[r2SCAN] orthorhombic Ca3Ga2P4 [Pnnm]: isochoric specific heat at 298 K = 0.533 J/(g K)